Q: What does HSE give for Cs₂LiInF₆ in P3̄m1, No. 164?
A: The minimum optical phonon frequency ω_min at the Γ point (imaginary modes negative) is 38.94 1/cm.

Q: What does PET-MAD-S 1.6+D3(BJ) (machine-learned potential) give for SrYAgSSe2 in Cmcm?
A: The minimum optical phonon frequency ω_min at the Γ point (imaginary modes negative) is 59.00 1/cm, the directionally averaged lattice thermal conductivity κ_L at 300 K is 1.855 W/(m K) and the isotropic average of the lattice thermal conductivity tensor at 300 K in the absence of isotopic disorder is 1.867 W/(m K).

Task: estimate the r²SCAN result for KRb3Cl4F4 in Amm2 (+1.8% shear strain between [001] and [100]).
Answer: minimum optical phonon frequency ω_min at the Γ point (imaginary modes negative) 46.94 1/cm

Q: What does r²SCAN give for V5Pt in Cmmm (on the lattice of V5Ni)?
A: The minimum optical phonon frequency ω_min at the Γ point (imaginary modes negative) is 149.8 1/cm.